* InAlSb2 (space group P-4m2), +0.8% biaxial strain in the (001) plane: HSE06 lowest Γ-point phonon frequency excluding acoustic modes (imaginary reported as negative) 41.92 cm⁻¹
* Cs3Na2RbSb2 (space group P3m1): PBEsol lowest Γ-point phonon frequency excluding acoustic modes (imaginary reported as negative) 32.34 cm⁻¹
* Ag2CdHfS2Te2 (space group Fmm2): rev-vdW-DF2 lowest Γ-point phonon frequency excluding acoustic modes (imaginary reported as negative) 19.35 cm⁻¹
* divanadium carbide (space group R-3m): PET-OMAD-S (machine-learned potential) lowest Γ-point phonon frequency excluding acoustic modes (imaginary reported as negative) 282.7 cm⁻¹
* Al2BaZn2 (space group P4/mmm): optPBE-vdW lowest Γ-point phonon frequency excluding acoustic modes (imaginary reported as negative) 105.3 cm⁻¹
* Ni6BSn2 (space group Fm-3m): GAM lowest Γ-point phonon frequency excluding acoustic modes (imaginary reported as negative) 95.94 cm⁻¹
* BAlAs2 (space group Pmm2), -1.5% biaxial strain in the (001) plane: r2SCAN lowest Γ-point phonon frequency excluding acoustic modes (imaginary reported as negative) 74.50 cm⁻¹
* Au4V (space group I4/mmm), ε_biax = +3% in the (001) plane, all other strains zero: r2SCAN lowest Γ-point phonon frequency excluding acoustic modes (imaginary reported as negative) 33.11 cm⁻¹
* AgTi2 (space group I4/mmm), under uniaxial strain of -1.5% in the [001] direction: HSE12s lowest Γ-point phonon frequency excluding acoustic modes (imaginary reported as negative) 132.8 cm⁻¹
* AgMgRbTe2 (space group I-4m2): PBEsol lowest Γ-point phonon frequency excluding acoustic modes (imaginary reported as negative) 47.28 cm⁻¹, direction-averaged optical dielectric constant 6.351, isotropically averaged refractive index n(λ → ∞) 2.520
* C3Ge2Si3 (space group Pm): PET-OMat-S (machine-learned potential) lowest Γ-point phonon frequency excluding acoustic modes (imaginary reported as negative) 132.8 cm⁻¹
* KClF2 (space group R-3m): r²SCAN+D4 lowest Γ-point phonon frequency excluding acoustic modes (imaginary reported as negative) 92.20 cm⁻¹, direction-averaged optical dielectric constant 2.050, isotropically averaged refractive index n(λ → ∞) 1.432, refractive index difference n_e − n_o 0.270
* ordered Ta2W0.5Mo0.5 (space group P4/mmm): PBEsol lowest Γ-point phonon frequency excluding acoustic modes (imaginary reported as negative) 47.55 cm⁻¹
* CuPbSr (space group I4_1md): PBEsol lowest Γ-point phonon frequency excluding acoustic modes (imaginary reported as negative) 47.14 cm⁻¹
* Ge8PbSi3 (space group P3m1): GFN1-xTB (tight binding) lowest Γ-point phonon frequency excluding acoustic modes (imaginary reported as negative) 20.10 cm⁻¹
* Zr8Pt2AgAu (space group I4/mmm), -2.4% biaxial strain in the (100) plane, other dimensions held: EAM (force field) lowest Γ-point phonon frequency excluding acoustic modes (imaginary reported as negative) 54.29 cm⁻¹
* ZrWB4 (space group Immm): PBEsol lowest Γ-point phonon frequency excluding acoustic modes (imaginary reported as negative) 149.1 cm⁻¹
* GeSiSn (space group P3m1), -2% (0001) biaxial strain: r2SCAN lowest Γ-point phonon frequency excluding acoustic modes (imaginary reported as negative) 47.26 cm⁻¹
* Y2Si2O7 (space group Fd-3m): r2SCAN lowest Γ-point phonon frequency excluding acoustic modes (imaginary reported as negative) 74.95 cm⁻¹
* OPb2Se (space group I-42d): WC lowest Γ-point phonon frequency excluding acoustic modes (imaginary reported as negative) -32.71 cm⁻¹
* HfMgZn (space group P4/nmm): PBEsol lowest Γ-point phonon frequency excluding acoustic modes (imaginary reported as negative) 89.67 cm⁻¹, ab-plane electron-phonon resistivity at 300 K 32.63 μΩ-cm, e-ph resistivity at 300 K (I ∥ c) 63.24 μΩ-cm, electron-phonon interaction constant lambda 0.660, average distance an electron travels between collisions at 300 K 3.654 nm
* Ba2La4SO7 (space group R3m), +3% biaxial strain in the (0001) plane: HSE06 lowest Γ-point phonon frequency excluding acoustic modes (imaginary reported as negative) 54.24 cm⁻¹
* Al2Se5 (space group I4/m), +0.5% (001) biaxial strain: r2SCAN lowest Γ-point phonon frequency excluding acoustic modes (imaginary reported as negative) 91.31 cm⁻¹, direction-averaged optical dielectric constant 8.090, isotropically averaged refractive index n(λ → ∞) 2.844, refractive index difference n_e − n_o -0.717
* LaNi2Si (space group Pmmn): HSE12 lowest Γ-point phonon frequency excluding acoustic modes (imaginary reported as negative) 67.27 cm⁻¹